otherwise H-covered diamond(110), reaction H(g) + CH3* → CH4(g) (abstraction by a radical) at a surface C atom, a neighbouring C bears H, 1.07 nm² cell by transition-state theory on ωB97M-V//r2SCAN+rVV10 with a CCSD(T) cluster correction (remark: r2SCAN+rVV10 missed its lab check on barriers) -> decadic logarithm of the rate per available site in 1/s, from the gas phase over the barrier, at 1 Torr and 700 °C -0.4, decadic logarithm of the rate per available site in 1/s, from the gas phase over the barrier, at 1 Torr and 900 °C 0.6, decadic logarithm of the rate per available site in 1/s, from the gas phase over the barrier, at 1 Torr and 1100 °C 1.3